Calculated properties

AlSb with 15% AlAs, doped with 10^18.5 cm⁻³ Mg, grown at 900 °C with anion share 0.7
functional: r²SCAN
log10 of the holes per cm³: 18.42
acceptor level: 0.0353 eV
supersaturation: -0.644 eV

Sr2Y2Cu13 [R-3m], (0001) surface
functional: DFT (PBE)
work function: 2.2 eV